Sc<sub>4</sub>SbS<sub>2</sub> (Cmcm)
functional: DFT-r2SCAN
distance between the nearest scandium and sulfur atoms: 2.49 angstrom
distance between the nearest scandium and antimony atoms: 2.88 angstrom

Tl<sub>2</sub>CeBr<sub>5</sub> (Pnma)
functional: r2SCAN+U
distance between the nearest cerium and bromine atoms: 2.95 angstrom
distance between the nearest thallium and bromine atoms: 3.35 angstrom

BaTaS<sub>3</sub> (P6<sub>3</sub>/mmc)
functional: DFT-r2SCAN
distance between the nearest tantalum and sulfur atoms: 2.48 angstrom
distance between the nearest barium and sulfur atoms: 3.46 angstrom

WO<sub>3</sub> (P6<sub>3</sub>/mcm)
functional: DFT-r2SCAN
distance between the nearest tungsten and oxygen atoms: 1.78 angstrom

MnO(SeO<sub>4</sub>) (C2/c)
functional: r2SCAN+U
distance between the nearest selenium and oxygen atoms: 1.65 angstrom
distance between the nearest manganese and oxygen atoms: 1.79 angstrom

AuCrSe2 (R-3m)
functional: DFT-r2SCAN
distance between the nearest gold and selenium atoms: 2.41 angstrom
distance between the nearest chromium and selenium atoms: 2.53 angstrom

Ag<sub>2</sub>ZnO<sub>4</sub> (I4<sub>1</sub>/a)
functional: DFT-r2SCAN
distance between the nearest silver and oxygen atoms: 2.00 angstrom
distance between the nearest zinc and oxygen atoms: 2.07 angstrom

ordered Hg<sub>0.5</sub>Cd<sub>0.5</sub>Te (Pmn2<sub>1</sub>)
functional: r2SCAN+rVV10
distance between the nearest cadmium and tellurium atoms: 2.82 angstrom
distance between the nearest mercury and tellurium atoms: 2.82 angstrom